First-principles data

SrMg2Au2Ge2 (R-3m) by DFT-r2SCAN => shear modulus of elasticity 39.4 GPa, Young's modulus E 98.7 GPa, Poisson's ratio (μ) 0.25, density 7.34 g/cm³, bulk modulus −V(∂P/∂V) 63.9 GPa, elastic anisotropy index Aᵁ 0.50
GaPu3S6 (Cmc21) by DFT-r2SCAN => average Ga Bader charge 1.31 e, average Pu Bader charge 1.86 e, average S Bader charge -1.15 e